Computed values

MnP-type PdGe in Pnma, (100) surface, 5.9 Å film by GGA-PBE => average DOS within approximately ±0.2 eV of the Fermi level 0.631 states/eV per atom